Simulation summary

| Formula | Space group | Method | Elastic shear modulus [GPa] | Young modulus [GPa] |
|---|---|---|---|---|
| Sc3Ag2Zn2 | I4mm | r2SCAN | 43 | 111 |
| N2O3Zr3 | C2/c, monoclinic | r2SCAN | 59 | 158 |
| Sr4GeTe2 | Pbam | r²SCAN+rVV10 | 17 | 42 |
| Mn3Pd2 | C2/m, monoclinic | r²SCAN+rVV10 | 67 | 171 |